Q: What does r²SCAN+rVV10 give for a short-circuited metal/insulator/metal stack of monoclinic P21/c HfO2(001) with O-terminated RuO2(100) contacts on both sides (8 cation planes thick, clamped to the polar phase's lattice, twofold axis a along the polar phase's long axis, rutile RuO2 strained to fit the film, single domain) (remark: not checked against measurements; an electrode reconstructed; an interface reacted; an energy is sensitive to spin; an electrode reconstructed in the reference capacitor)?
A: The E(capacitor) − E(same capacitor, polar film) is 2 meV per formula unit and the energy relative to the polar capacitor attributable to the two interfaces plus the field is 0.41 J m⁻².